In4GaAsSb4 in Imm2, neutral Sb-site vacancy (site 2 of 4), 30-atom cell, from the pure elements by PET-MAD-S 1.6 (machine-learned potential) => defect formation enthalpy ΔHf 2.53 eV
Ga6SbAs5 in P31m, neutral Cu in an interstitial position, 36-atom cell, from the pure elements by SevenNet-0 (machine-learned potential) => defect formation enthalpy ΔHf 0.90 eV
TaMo4CN4 in P3m1, neutral Mo vacancy (site 4 of 4), 40-atom cell, from the pure elements by PET-OMat-S (machine-learned potential) => defect formation enthalpy ΔHf 2.90 eV
Hf2TaNbC4 in I4/mmm, neutral N in an interstitial position, 32-atom cell, from the pure elements by rVV10 (remark: doubtful: it includes the strain energy of another functional's geometry) => defect formation enthalpy ΔHf 3.74 eV
HfZr4TiSi4 in P4/m, neutral B in an interstitial position, 30-atom cell, from the pure elements by DFT-PBEsol => defect formation enthalpy ΔHf -0.79 eV
BaCaPt2Ga2 in P-3m1, neutral Ca-site vacancy, 24-atom cell, from the pure elements by r²SCAN+SOC => defect formation enthalpy ΔHf 3.00 eV
Hf4Ti2Al3C3 in C2/c, neutral C-site vacancy (site 1 of 2), 24-atom cell, from the pure elements by PET-OMAD-S (machine-learned potential) => defect formation enthalpy ΔHf 2.93 eV
SrZn4Ge3 in P4/mmm, neutral Ge-site vacancy (5-fold site), 32-atom cell, from the pure elements by r²SCAN+SOC (remark: doubtful: it includes the strain energy of another functional's geometry) => defect formation enthalpy ΔHf 1.11 eV
AsP3 in R3, neutral As interstitial, 36-atom cell, P-rich by DFT-r2SCAN => defect formation enthalpy ΔHf 2.16 eV
SrPd2In in R-3m, neutral Pd-site vacancy, 32-atom cell, from the pure elements by r²SCAN+D3(BJ) (remark: doubtful) => defect formation enthalpy ΔHf 1.06 eV
La2Pd6Zn in P-3m1, neutral La vacancy, 27-atom cell, from the pure elements by DFT-PBEsol => defect formation enthalpy ΔHf 5.35 eV
MnGaGe in I4/mmm, neutral Ga-site vacancy, 30-atom cell, from the pure elements by DFT-PBEsol => defect formation enthalpy ΔHf 1.26 eV